porous organosilicate glass (SiCOH) with two methyl groups to three Si (modelled as Si27C18O45H54), reaction Si-CH3 + HCl → Si-Cl + CH4 of one molecule with one Si-CH3 bond, at one 1.84 Å bond picked as typical, with the attacked Si bonded to 3 O and 1 C, and the leaving C to 3 H and 1 Si at angles of 111°, 111° and 112° to the bond | rev-vdW-DF2 on r²SCAN+rVV10 geometries (remark: the same calculation in r2SCAN+rVV10 missed its lab check on reaction energies; the glass is a bond-switching model) | reaction energy (relative to the gas-phase molecule and pristine glass, by-product in the gas phase, negative if exothermic) -1.03 eV
the second intermediate in the aqueous cleavage of the Si-N bond of Si(NH2)(OH)2-N(SiH3)2 (a cluster model of silicon nitride) by H3PO4, 3 further explicit waters, etchant at 1 mol/L, associative path; at this point: adduct | ωB97M-V/SMD//B3LYP-D4 | Si-N WBO (bond to leaving group) 0.41 | IAO atomic charge at the Si centre 1.84 e | leaving-nitrogen IAO charge -1.10 e
gaseous LaO(OH)⁻, doublet, anion of: hydroxooxolanthanum | ωB97X-D3(BJ) | minimum center–ligand bond length r(La–O) 1.967 Å | maximum centre-to-ligand La–O distance 2.279 Å | θ_O-La-O 110 °
isolated neutral Ar–Os diatomic system, lowest-energy electronic solution found | scalar-relativistic r²SCAN | highest occupied molecular orbital energy at a separation of 0.7 Å -7.00 eV | highest occupied molecular orbital energy at a separation of 0.8 Å -5.92 eV | highest occupied molecular orbital energy at a separation of 0.9 Å -5.32 eV | highest occupied molecular orbital energy at a separation of 1 Å -5.28 eV | highest occupied molecular orbital energy at a separation of 1.1 Å -5.43 eV | highest occupied molecular orbital energy at a separation of 1.2 Å -5.23 eV
monoclinic HfO2(010) between TiN(001) electrodes with 3.7 more O per nm², O atom (bonded to 3 Hf at 2.08 to 2.27 Å; 2.3 Å from the defect's centre; 4.7 Å into the monoclinic HfO2(010) from the electrode's outer plane) at an O vacancy (4.3 Å into the monoclinic HfO2(010) from the electrode's outer plane) in a stack | DFT-r2SCAN (remark: one small model of the interface; includes a wider rearrangement of the stack) | Bader charge on O in the ground state -1.37 e | increase in electron population on the core-hole atom from states within about 1 eV of the Fermi energy 0.01
first transition state in the aqueous cleavage of the Si-C bond of Si(OH)3-C(SiH3)3 (a cluster model of SiC or SiCO) by acid hydrolysis with H3O⁺, 3 further explicit waters, etchant at 1 mol/L, associative path; at this point: Si-O forms | B3LYP-D4/C-PCM | internuclear distance of the scissile Si–C bond to the leaving group 1.878 Å | magnitude of the imaginary frequency ν‡ 67 1/cm | length of the forming Si–O bond 2.268 Å | angle of the bond being formed to the leaving-group bond 85 °
orthorhombic Al3Ni (space group #62) | r²SCAN+SOC (remark: not checked against measurements) | G/A (ballistic) across (111) 0.485 ×10¹⁵ S/m² | orientation-averaged ballistic conductance per unit area 0.491 ×10¹⁵ S/m²
clean (110) surface of tungsten, reaction C2H5O* → C2H4 + OH* at a full inhibitor layer of ethanol (bound by EtOH → C2H5O* + ½ H2; 6.7 per nm²), 1.48 nm² of surface per supercell | transition-state theory on rev-vdW-DF2//r²SCAN+rVV10 (remark: r2SCAN+rVV10 missed its lab check on layers' densities and losses; with estimated vibrations) | decadic logarithm of the rate constant for the forward step in s⁻¹ at 250 °C 4.6
(111) surface of iridium with 25% of its fcc hollows occupied by oxygen in a 2×2 superstructure, C atom (bonded to 3 H and Si; one of 3 alike) of intact adsorbed SiMe3(OMe), θ = 0.98 nm⁻² | r²SCAN ΔSCF on r²SCAN+rVV10 geometries (remark: not checked against measurements; a bond of the surface opens; the hole is probably overscreened in this small cell) | core-level C 1s binding-energy shift (relative to C bonded to 3 H and Si in gaseous SiMe3(OMe), after adding the adsorbate-free surface's work function) 0.27 eV | final-state (screening) part of the C 1s shift (relative to C bonded to 3 H and Si in gaseous SiMe3(OMe), after adding the adsorbate-free surface's work function) -1.13 eV
fourth transition state in the aqueous cleavage of the Si-O bond of SiF3-OSi(OH)3 (a cluster model of SiO2) by H3PO4, 3 further explicit waters, etchant at 1 mol/L, associative path; at this point: H transfer | B3LYP-D4/C-PCM | internuclear distance of the scissile Si–O bond to the leaving group 1.963 Å | magnitude of the imaginary frequency ν‡ 361 1/cm
gas-phase ion-pair formation e⁻ + Ph → C6H4⁺ (SMILES c1ccccc#1) + H⁻ + e⁻, parent molecule: phenyl radical | ωB97M-V//ωB97X-D3(BJ) (remark: not checked against measurements) | 0 K thermochemical limit for the reaction 12.23 eV
amorphous In-Ga-O with In:Ga = 1:5, O atom (neighbours Ga at 1.89 Å (which has 5 O), Ga at 2.00 Å (6 O), In at 2.12 Å (4 O), Ga at 2.25 Å (6 O); 4.35 Å from the defect) at an O vacancy holding one H (charge 0; as H on metal; the missing O was bonded to 3 Ga; nearest metals Ga at 1.8 Å, Ga at 1.9 Å, Ga at 2.2 Å, Ga at 3.3 Å and In at 3.9 Å) | DFT-r2SCAN (remark: not checked against measurements; a learned potential made the glass; the structure isn't a minimum in HSE06; this form is never the stable one in HSE06) | A_iso(¹⁷O) -85.0 MHz | ¹⁷O hyperfine principal value (smallest in magnitude) -67.0 MHz | intermediate-magnitude ¹⁷O A-tensor principal component -67.0 MHz | oxygen-17 principal hyperfine parameter A of largest magnitude -122 MHz
gaseous Ru(dmae)2, dmae: 2-dimethylaminoethoxo | r²SCAN-D4//PBE0-D3(BJ) (remark: a ground state's spin is unsure) | energy of the broken-symmetry singlet relative to the triplet 3.0 kJ/mol
α-cristobalite SiO2(101) with 4.9 single silanols per nm², ordered monolayer of the silanetriol C12H28O3Si (O-H* + R-Si(OH)3 → O-Si(OH)2R* + H2O, R = dodecyl) | rev-vdW-DF2 (remark: not checked against measurements; the silanes aren't cross-linked; a small difference, which magnifies errors) | reaction energy per additional molecule as coverage goes from 2.45 to 4.90 nm⁻² (negative if favourable) -1.6 eV
the gas-phase dissociation TiCp(NH2)3⁻ → Ti(NH2)3⁻ + Cp | ωB97M-V//ωB97X-D3(BJ) (remark: not checked against measurements; a ground state's spin is unsure; spin-contaminated) | dissociation energy at 0 K 3.74 eV
amorphous InGaZnO4 generated with a cooling rate of 270 K/ps, O atom (bonded to 2 In and 1 Ga; 3.05 Å from the defect) at an O vacancy holding one H (charge +1; as H on metal; the missing O was bonded to 1 In, 1 Ga and 1 Zn; nearest metals Ga at 1.8 Å, Zn at 1.9 Å, In at 2.2 Å, Zn at 3.2 Å and Ga at 3.2 Å) | HSE06 on r²SCAN geometries (remark: such values missed their lab check; a learned potential made the glass) | C_Q(¹⁷O) 4.95 MHz
amorphous HfO2 with 6.7 OH/nm², HfCl4 adsorbed on a full inhibitor layer of ethanol (bound by EtOH + OH* → C2H5O* + H2O; 5.9 per nm²), 1.19 nm² of surface per supercell | r²SCAN+rVV10 (remark: one patch of a glass that a learned potential made) | nearest-neighbor distance from the molecule's Hf to inhibitor H 2.85 Å | z(Hf, precursor) − z(top heavy atom, undisturbed layer) -0.2 Å | total Bader charge of the adsorbed molecule 0.01 e
the reaction CHC* + O* → C2* + OH* on Pt(111) | r²SCAN+rVV10//rev-vdW-DF2 (remark: the same calculation in rev-vdW-DF2 missed its lab check) | activation barrier from reactants adsorbed at infinite separation 1.63 eV
EuGe2-type strontium digermanide, cell and coordinates from the r²SCAN meta-GGA | DFT-r2SCAN | G/A (ballistic) across (0001) 0.0438 ×10¹⁵ S/m² | G/A (ballistic) across (10-10) 0.0801 ×10¹⁵ S/m² | G/A (ballistic) across (11-20) 0.0805 ×10¹⁵ S/m² | G/A (ballistic) across (10-11) 0.0695 ×10¹⁵ S/m²
gas-phase dissociative ionization e⁻ + Se(vinyl)Cl → SeCl + C2H3⁺ + 2 e⁻ | B2GP-PLYP-D3(BJ)//ωB97X-D3(BJ) (remark: not checked against measurements) | 0 K thermochemical limit for the reaction 11.60 eV
interstitial N at the metastable form of the coincidence interface of Si-terminated NiSi2(111) with N-terminated TiN(111), interfacial solute density of one atom per 0.88 nm², 7:12 surface cells in coincidence at 10.9°, TiN side strained by -2.8% and -2.8% | DFT-r2SCAN (remark: not checked against measurements; an idealized interface, with no sites tried inside the TiN; the clean interface may be only metastable; the conductor would break within itself first; the fracture surfaces are metastable) | energy to move a solute from an interstitial site in bulk NiSi2 to the NiSi2 fracture surface (negative if bound) -2.03 eV
rutile germanium dioxide, fluorine at the oxygen position, N_defect = 1e20 cm^-3, charge state +1, free-carrier scattering omitted | r²SCAN + T-matrix and Boltzmann transport (remark: this method missed its lab check on dopants that give free carriers; the defect's scattering is probably a little low) | average defect scattering rate of 1.5 THz phonons from the force-constant difference alone 0.098 ns⁻¹ | average defect scattering rate of 2 THz phonons from the force-constant difference alone 0.34 ns⁻¹ | average defect scattering rate of 3 THz phonons from the force-constant difference alone 2.3 ns⁻¹ | average defect scattering rate of 4 THz phonons from the force-constant difference alone 11 ns⁻¹ | average defect scattering rate of 6 THz phonons from the force-constant difference alone 23 ns⁻¹ | average defect scattering rate of 8 THz phonons from the force-constant difference alone 33 ns⁻¹
CH3N(C)CH3 adsorbed on Co(0001) | rev-vdW-DF2 | shortest interfacial C–Co bond, adsorbate C to surface Co 1.86 Å | max. C-N bond length (adsorbate) 1.46 Å
gaseous CF2, name: difluorocarbene | ωB97M-V//ωB97X-D3(BJ) (remark: not checked against measurements) | vertical electron detachment energy of the anion 0.75 eV